DFT results

B3LYP-D4/C-PCM with no outer waters run on aqueous [MoO₂(C₃H₃O₄)₂(H₂O)] complex, distorted octahedral, singlet, ligand bound by 3 carboxyl O, protonated at carboxyl O ×2; ligand, in any protonation state: malonate finished: shortest bond length from Mo to the ligand's carboxyl O = 1.968 Å, longest bond length from Mo to the ligand's carboxyl O = 2.323 Å, bond length from Mo to oxo = 1.693 Å, bond length from Mo to water = 2.291 Å